First-principles data

Calculations on OCHCHCO on Rh(100) with rev-vdW-DF2 yield a change in zero-point energy upon adsorption of 0.03 eV, a Bader charge on the adsorbate (net) of -0.88 e, an adsorbate-induced work function change, one adsorbate per 1.16 nm² of -0.40 eV and a top harmonic vibrational frequency of the adsorbed species of 3073 cm^-1.